Calculated properties

compound; symmetry; system; functional; remark; result
CuHf3N3Se2; R-3m; -; DFT-r2SCAN; -; E_form -1.56 eV/atom
V2RuOs2Te; I4/mmm; -; r2SCANh; -; atomic volume 18.0 Å3/atom
TiW7(101) surface; P4/mmm, No. 123; -; DFT-r2SCAN; -; surface energy σ 3.74 J m-2
CsP2RbSn2; P21/m, No. 11; -; DFT-r2SCAN; -; "density ρ 4.14 g cm⁻³; energy above the lowest-energy combination of other phases 20 meV per atom; cohesive energy Ec 2.88 eV/atom"
NiFeHfTi2Mo17S39; P1; -; DFT-r2SCAN; -; "rigidity modulus 28 GPa; E 71 GPa"
AgHg3Pd4(001) surface; Cmmm, No. 65; -; DFT-r2SCAN; -; surface energy σ 1.18 J m-2
PbSe4Sr3; Cmmm, No. 65; -; r2SCAN+rVV10; -; "density ρ 5.40 g cm⁻³; energy above the lowest-energy combination of other phases 10 meV per atom; cohesive energy Ec 4.41 eV/atom"
Ge2Pd5; C2/c, No. 15; -; DFT-r2SCAN; -; "density ρ 10.46 g cm⁻³; energy above the lowest-energy combination of other phases 49 meV per atom; cohesive energy Ec 4.47 eV/atom; total density of states (TDOS) at EF 0.30 per eV per atom"
Ag4Bi4Ca4ClGe4H3O3Se14; P21/m, No. 11; -; r2SCAN+rVV10; -; "energy of exfoliation 32.1 meV Å⁻²; monolayer ionization potential 3.43 eV; net magnetic moment per unit area of a freestanding monolayer 0 μB per nm²; calculated monolayer Eg,dir − Eg 0.19 eV; calculated Eg(monolayer) − Eg(bulk) 0.00 eV"
LiN3NbZr(001) surface; Cmcm, No. 63; -; DFT-PBEsol; -; surface energy σ 1.26 J m-2
In2Si2O7 (indium disilicate); P21/c, No. 14; -; DFT-HSE06; -; calculated minimum vertical gap between the valence and conduction bands 4.74 eV
Bi7O12Y; P1, No. 1; -; DFT-r2SCAN; -; net magnetization 0.00 μ_B/atom
CIr2W2; P63/mmc, No. 194; -; DFT-r2SCAN; -; bulk modulus 345 GPa
Ca5Li8MgN12Si4(10-1) surface; C2/m, No. 12; -; DFT-r2SCAN; -; surface energy σ 0.83 J m-2
AgI5Li4; I-4, No. 82; -; r2SCAN+rVV10; -; E_form -1.14 eV/atom
Ba7HgO28Sr6(032) surface; P-1, No. 2; -; DFT-r2SCAN; -; surface energy σ 0.34 J m-2
Mo12O47SeTiZr5; Cm, No. 8; -; DFT-HSE06; -; calculated band gap with SOC 2.52 eV
LiBiZnO2(SO4); Pnma; -; DFT-PBEsol; -; atomic volume 12.4 Å3/atom
M-Nb2O5; I4/mmm; -; DFT-r2SCAN; -; net magnetization 0.00 μ_B/atom
Zr3Pt2C2; R-3m; -; DFT-r2SCAN; -; "density ρ 10.51 g cm⁻³; cohesive energy Ec 7.08 eV/atom; total density of states (TDOS) at EF 0.474 per eV per atom"
CuAl2O4 (copper aluminate); Imma, No. 74; (010) slab; r2SCAN+U; -; surface energy σ 1.11 J m-2
3R-copper scandium oxide; -; -; DFT-r2SCAN; no self-trapped carrier was found; self-trapping energy EST of a hole 0.00 eV
BiNb3O9; P21/m, No. 11; -; DFT-HSE06; -; "calculated minimum vertical gap between the valence and conduction bands 3.42 eV; calculated band gap with SOC 3.36 eV; density ρ 6.28 g cm⁻³; energy above the lowest-energy combination of other phases 24 meV per atom"
Ba3Lu2O6; I4/mmm; -; DFT-r2SCAN; -; "rigidity modulus 43 GPa; E 111 GPa"